Calculated properties

According to rev-vdW-DF2, gold chloride (AuCl3) in P21/c (ε_biax = +3% in the (001) plane) has a calculated smallest valence-to-conduction band gap at the same k-point of 1.139 eV.

According to HSEsol, SnGeO4 in P21/c has a calculated smallest valence-to-conduction band gap at the same k-point of 2.869 eV.

According to HSE, ordered Cd0.25Hg0.25Zn0.5Se0.125S0.875 in Pm has a calculated smallest valence-to-conduction band gap at the same k-point of 1.733 eV.

Experimentally, unstrained CdGeP2 (I-42d) has a band gap of 1.8 eV (0 K). According to HSE, chalcopyrite CdGeP2 in I-42d (+0.8% biaxial strain in the (110) plane) has a calculated smallest valence-to-conduction band gap at the same k-point of 1.653 eV, a median photon energy hν for optical transitions of 4.800 eV, an E(ε) − E(0) of 1.220 meV per atom and an average in-plane normal stress (+ tensile, − compressive) of 1.156 GPa.

According to HSE, ordered Sr0.5Ca0.5Ti2O5 in P1 (ε_biax = -2% in the (100) plane) has a calculated smallest valence-to-conduction band gap at the same k-point of 4.702 eV, an E(ε) − E(0) of 6.762 meV per atom and an average in-plane normal stress (+ tensile, − compressive) of -4.011 GPa.

At the vdW-DF level, indium titanium oxide (In2Ti2O7) in C2/m (ε_biax = +2% in the (001) plane) shows a calculated smallest valence-to-conduction band gap at the same k-point of 2.645 eV.

At the rVV10 level, C14H12Cl6Si2 in P-1 (at 1 GPa) (remark: doubtful: the cell isn't fully relaxed) shows a calculated smallest valence-to-conduction band gap at the same k-point of 3.859 eV.

According to LDA, C6H18N8O6Te2 in P-1 has a calculated smallest valence-to-conduction band gap at the same k-point of 1.995 eV.

In experiments on unstrained Ga2Se3 (β, Cc), the band gap is 1.98 eV (300 K, electrical). According to HSE, β-Ga2Se3 in Cc (uniaxially strained by -1% along [001]) has a calculated smallest valence-to-conduction band gap at the same k-point of 2.123 eV.

According to HSE, La2ScInO6 in P21/c (at 6 GPa) has a calculated smallest valence-to-conduction band gap at the same k-point of 5.528 eV.

According to HSE, HgIn4P4Te in R3m has a calculated smallest valence-to-conduction band gap at the same k-point of 0.341 eV.

At the r²SCAN level, lithium indium lead oxide (LiInPb2O6) in P-31m (remark: doubtful: the gap is so narrow that the bands may be crossed or inverted) shows a calculated smallest valence-to-conduction band gap at the same k-point of 0.219 eV.

Measurements on unstrained InN (P63mc) find a band gap of 0.7 eV (approximate). At the r²SCAN level, wurtzite InN in P63mc (ε_biax = +1.5% in the (0001) plane) (remark: doubtful: the gap is so narrow that the bands may be crossed or inverted) shows a calculated smallest valence-to-conduction band gap at the same k-point of 0.086 eV.

According to HSE, Li2CdSiTe4 in I-42m (uniaxially strained by -1.5% along [001]) has a calculated smallest valence-to-conduction band gap at the same k-point of 2.091 eV, an E(ε) − E(0) of 0.514 meV per atom and a σ_uniaxial (tensile > 0) of -0.345 GPa.

At the HSEsol level, ordered ZrS0.2Se1.8 in P3m1 shows a calculated smallest valence-to-conduction band gap at the same k-point of 1.605 eV.

At the HSE level, AgSi2As3 in Cc shows a calculated smallest valence-to-conduction band gap at the same k-point of 0.561 eV.